Simulation summary

According to PW91, trigonal Al2NiTi in P3m1, trigonal (remark: doubtful) has an electronic density of states near the Fermi level (within about 0.2 eV) of 0.521 states/eV per atom.